Task: estimate the r²SCAN+rVV10 result for the reaction B-O + NH3 → B-NH2 + H-O of one molecule with one B-O bond in borosilicate glass (BSG) with 4 B atoms per 15 Si atoms (Si30B8O72 cell) (at one 1.36 Å bond picked for a low transition state, with the attacked B bonded to 3 O, and the leaving O to 1 B and 1 Si at an angle of 141° to the bond, with the molecule beside it, before it reacts) (remark: the glass is a bond-switching model).
Answer: q_Bader(attacked B) 2.44 e, Bader effective charge of the departing O atom -1.64 e, Bader effective charge of the N atom originating from the molecule -1.34 e and QTAIM charge of the transferred H atom 0.48 e

Q: What does r²SCAN+rVV10 give for the reaction B-N + NH3 → B-NH2 + H-N of one molecule with one B-N bond in sp²-bonded amorphous BN (reactant complex, one representative bond of original length 1.47 Å between the attacked B (bound to 3 N) and the leaving N (bound to 3 B, at 110° and 122° to the bond)) (remark: the glass is a bond-switching model; other bonds change too)?
A: The q_Bader(attacked B) is 2.26 e, the Bader effective charge of the departing N atom is -2.26 e, the Bader effective charge of the N atom originating from the molecule is -1.33 e and the QTAIM charge of the transferred H atom is 0.45 e.

Q: What does r²SCAN+rVV10 give for the reaction B-C + NH3 → B-NH2 + H-C of one molecule with one B-C bond in amorphous SiBCN containing 8 atomic percent hydrogen (modeled as Si28B24N54C8H10) (at one 1.62 Å bond picked as typical, with the attacked B bonded to 2 N and 1 C, and the leaving C to 3 B and 1 Si at angles of 104°, 113° and 133° to the bond, at the transition state) (remark: the glass is a bond-switching model)?
A: The q_Bader(attacked B) is 2.28 e, the Bader effective charge of the departing C atom is -2.52 e, the Bader effective charge of the N atom originating from the molecule is -1.51 e and the QTAIM charge of the transferred H atom is 0.41 e.